DFT (PBE) gives ordered Ga₀.₂Al₀.₈N [R3m, rhombohedral] a formation energy of -1.18 eV/atom.
MACE-MPA-0 (machine-learned potential) gives Hf₅Te₄ [I4/m, tetragonal] a formation energy of -0.68 eV/atom.